First-principles data

SevenNet-l3i5 (machine-learned potential) gives orthorhombic ZnSiN2 (Pna21) (+1% biaxial strain in the (001) plane, other dimensions held) a ΔE vs. the undeformed cell of 3.263 meV per atom and an average of the two in-plane principal stresses (tension taken as positive) of 4.823 GPa.